{"formula": "gaseous NiH(iPr-amd)", "case": "name: (N,N'-diisopropylacetamidinato)hydridonickel", "xc": "G0W0@ωB97X-D3(BJ)//ωB97X-D3(BJ)", "remark": "not checked against measurements", "ionisation energy of occupied level 43, counted from the highest, degenerate levels grouped [eV]": 18.8, "ionisation energy of occupied level 44, counted from the highest, degenerate levels grouped [eV]": 20.2, "ionisation energy of occupied level 45, counted from the highest, degenerate levels grouped [eV]": 22.3, "ionisation energy of occupied level 46, counted from the highest, degenerate levels grouped [eV]": 23.5, "ionisation energy of occupied level 47, counted from the highest, degenerate levels grouped [eV]": 23.6, "ionisation energy of occupied level 48, counted from the highest, degenerate levels grouped [eV]": 25.0}